Simulation summary

DFT-PBEsol gives β-Ge3N4 in P63/m a calculated band gap of 2.09 eV.
PET-OMat-S (machine-learned potential) gives CoFe7Ni6 in P4/mmm a shear modulus (Hill average) of 76.69 GPa, a Young's modulus (Hill average) of 199.1 GPa, an elastic constant C11 of 308.3 GPa, an elastic constant C12 of 32.98 GPa, an elastic constant C13 of 136.5 GPa and an elastic constant C33 of 258.4 GPa.
DFT-PBEsol predicts that a neutral P vacancy (site 5 of 6) in In3Ga2AlP6 in P3m1 (36-atom cell) has a largest spin moment on one atom of 0.073 μB.
DFT (LDA) gives a sheet of FeI2 in P-3m1 (1 layer) a work function of 5.21 eV.
MACE-MPA-0 (machine-learned potential) gives neutral antisite C on the N sublattice in CNTi2 in Pmm2 (32-atom cell, chemical potentials of the pure elements) a defect formation energy of 2.36 eV.
DFT-PBE predicts that As2FeMo(100) in Pmn21 (6.7 Å thick film) has a surface energy of 1.40 J/m².
DFT-PBE gives a freestanding sheet of MoSTe (remark: doubtful) an ionization potential of 5.83 eV.
DFT (LDA) predicts that the (100) surface of CaZrAl2Pb2 in I4mm (4.3 Å film) has a mean distance to the nearest neighbour of 2.884 Å, a distance between the film's outermost nuclei of 3.719 Å and a shortest distance between two atoms of 2.784 Å.
vdW-DF-cx gives rock-salt OZn(001) (10.7 Å thick film) a surface energy of 1.19 J/m².
PBE+D3(BJ) predicts that a freestanding sheet of ordered InGa0.5Al0.5Se3 in Cm (2L) has a mean distance to the nearest neighbour of 2.497 Å, a height between the outermost atoms of 9.595 Å and a mean spacing of the layers of 6.003 Å.
DFT-PBE gives La2YLuO6 in Cm (remark: doubtful) a hole mass (harmonic mean over directions) of 1.162 m_e.
HSE06@PBE predicts that LaNb2O8Y in C2 has a calculated band gap of 5.63 eV.
PET-OMat-S (machine-learned potential) gives CdMnTe2 in P-3m1 an energy of formation of -0.18 eV per atom.
DFT-PBEsol gives a film, in (001) orientation, of ordered W0.5Mo0.5 (≈10-Å-thick layer, film plane {211} in the underlying cubic frame, outermost W exchanged for V) a mean distance to the nearest neighbour of 2.521 Å, a height between the outermost atoms of 8.386 Å and a distance from a replaced site to the nearest atom of the rest of the film of 2.391 Å.
rev-vdW-DF2 predicts that ordered GeS0.25Se0.75 in Pmc21 has a hole mass (harmonic mean over directions) of 0.371 m_e.
DFT-PBE gives O on the N site (site 1 of 4) in InN6Sc5 in Cmmm (1/12 substitution) a substitution energy of -2.84 eV.